Computed values

Calculations on SnGeP2 [I-42d] with DFT-PBE yield a density of states within about 0.2 eV of the Fermi level of 0.153 states/eV per atom.
Calculations on In3GaZn2O8 [Cm, monoclinic] with SevenNet-l3i5 (machine-learned potential) yield a lowest optical phonon at the zone centre (negative if imaginary) of 74.16 cm⁻¹.
Calculations on chalcopyrite GaAgSe2 (+4.5% biaxial strain in the (001) plane, other dimensions held) with DFT-PBE (remark: doubtful: the gap is so narrow that the bands may be crossed or inverted) yield a calculated smallest direct gap of 0.096 eV. In the lab, unstrained GaAgSe2 (I-42d) shows a band gap of 1.83 eV.
Calculations on ordered Ge0.25Si0.75 [P2/m, monoclinic] (+0.5% uniaxial strain along [100]) with DFT-PBE (remark: doubtful: the gap is so narrow that the bands may be inverted) yield a mean electron mass of 0.27 electron masses.
Calculations on InCo4Fe2Si [R-3m, rhombohedral] (+2% biaxial strain in the (0001) plane) with DFT-PBE yield a lattice constant a of 4.164 Å, a lattice constant c of 20.07 Å, a density of 8.103 g/cm³, a mean distance to the nearest neighbour of 2.382 Å, a shortest distance from Fe to its first shell of neighbours of 2.367 Å and a longest distance from Fe to its first shell of neighbours of 2.939 Å.
With PET-OMat-S+D3(BJ) (machine-learned potential), we obtain for ScB5N6 [P-62m, hexagonal] a volume of 9.3 Å³ per atom.
With DFT-PBE, we obtain for ordered Ge1.5Si1.5N4 [Cc, monoclinic] (+2.4% biaxial strain in the (001) plane) (remark: doubtful) a hole mass (harmonic mean over directions) of 1.294 m_e.
Calculations on defect chalcopyrite In2HgTe4 [I-4, tetragonal] with DFT (LDA) yield an energy of formation of -0.29 eV per atom.
With DFT-PBEsol, we obtain for Mg4TiSnO8 [P2/m] a shear modulus (Hill average) of 90.38 GPa, a Young's modulus (Hill average) of 224.6 GPa, a Poisson's ratio (Hill average) of 0.243, a longitudinal speed of sound in a polycrystal of 7.809 km/s and a transverse speed of sound in a polycrystal of 4.552 km/s.
Calculations on Ni2CoRuSi8 [R3m, rhombohedral] (at 2 GPa) with DFT-PBEsol yield a density of states within about 0.4 eV of the Fermi level of 0.271 states/eV per atom.
Calculations on L11 CuNi (+2% biaxial strain in the (0001) plane) with DFT-PBEsol yield a strain normal to the (0001) plane of -1.288 %.
With DFT-PBE, we obtain for K3Sb [P63/mmc] (at 4 GPa) a calculated smallest direct gap of 0.804 eV. As measured, K3Sb (α, P63/mmc) at ambient pressure has a band gap of 1.1 eV.